cubic TiHf2V in #216 | MACE-MPA-0 (machine-learned potential) | enthalpy of formation: 0.22 eV atom⁻¹
Cd3SeTe2 in C2/c | DFT (r2SCAN) | mean distance d_avg of the 6 nearest atoms from the Cd site: 2.997 Å
trigonal Al2In2P3As in #156 | HSEsol | calculated direct gap Eg,dir: 2.084 eV
rhombohedral Tl2O6BrCl in #160 | DFT (PBEsol) | polycrystalline transverse sound velocity: 1.290 km s⁻¹ | θD from elastic constants: 165.1 K
orthorhombic ScPb2TaO6 in #38 | DFT (r2SCAN) | unit cell dimension a: 8.122 Å | cell length b: 5.807 Å | c lattice constant: 5.887 Å | mass density: 8.807 g/cm³ | average nearest-neighbor distance: 2.044 Å
monoclinic PdGeS4 in #10 | vdW-DF-cx | mean atomic volume: 19.4 Å³/atom
tetragonal Hf2TaWC4 in #139 | rMS-RPBEl | density of states N(E) averaged over approximately EF ± 0.2 eV: 0.273 states/eV per atom
RbKAlF5 in Pmmm | r2SCAN+D3(BJ) | calculated energy band gap: 7.36 eV
orthorhombic Ta5WLi4 in #65 | r2SCAN+D3(BJ) | mean atomic volume: 16.7 Å³/atom
AlGa3C2O2 in Fmm2 | SCAN+rVV10 | enthalpy of formation: -0.91 eV atom⁻¹
chalcopyrite CuBSe2 | SevenNet-0 (machine-learned potential) | mean atomic volume: 17.3 Å³/atom
cubic Co3PtN in #221, biaxial ε∥ = -2%, (001) plane | SevenNet-0 (machine-learned potential) | E_strain: 11.46 meV per atom | mean biaxial stress (tension positive): -9.080 GPa